First-principles data

r2SCAN+rVV10 gives a surface Al atom (bonded to 3 O, and to O of the adsorbate; 0.3 Å above the adsorbate-free surface's top heavy atom) beside intact adsorbed MoOCl4 on clean (0001)-oriented α-Al2O3 surface (surface concentration Γ = 0.73 nm⁻²) (remark: partly dissociated, with a bond stretched by over 18%; a bond of the surface opens) a shortest bond length Al-O of 1.71 Å, a longest bond length Al-O of 1.72 Å and a bond length Al-O (to the adsorbate) of 1.93 Å.
r2SCAN+rVV10 gives an Al atom (in C4H10AlO4; bonded to 2 O, and to 2 O of the surface) of the adsorbed product of the step O-AlMe(OiPr)* + O3 → O-Al(OiPr)(OOOMe)* (earlier: AlMe2(OiPr) monomer binds at O-H and loses Me as CH4) on α-cristobalite SiO2(101) with 4.9 single silanols per nm² (coverage 0.61 per nm²) (remark: the product may have lower forms) a shortest bond length Al-O of 1.72 Å, a longest bond length Al-O of 1.79 Å, a shortest bond length Al-O (to the surface) of 1.71 Å, a longest bond length Al-O (to the surface) of 1.88 Å and a height above the adsorbate-free surface's top heavy atom of 0.8 Å.